Simulation summary

amorphous Hf-Al-La-Sr-O-N (cation ratio Hf:Al:La:Sr = 50:24:17:9, N/(N+O) = 0.2) by DFT (r2SCAN) (remark: a learned potential made the glass) -> static dielectric constant 18.355
amorphous AlPBOx (Al:P:B = 64:25:11) by DFT (r2SCAN) (remark: a learned potential made the glass) -> static dielectric constant 6.280
amorphous SiBKOx (Si:B:K = 55:38:7) by DFT (r2SCAN) (remark: a learned potential made the glass) -> static dielectric constant 4.202
amorphous SiGeAlOx (Si:Ge:Al = 68:22:10) by DFT (r2SCAN) (remark: a learned potential made the glass) -> static dielectric constant 4.612